Ag2GeMgSe4 (I-4, tetragonal) was studied in r2SCAN, where its bulk modulus equals 52 GPa. A (10-10)-oriented surface of BrCs (P6_3/mmc, hexagonal) (12.9 Å film) was studied in HSE06, where its calculated smallest direct gap equals 4.815 eV. In the lab, bulk BrCs (CsCl type, Pm-3m) shows a band gap of 7.3 eV (mostly low-temperature values).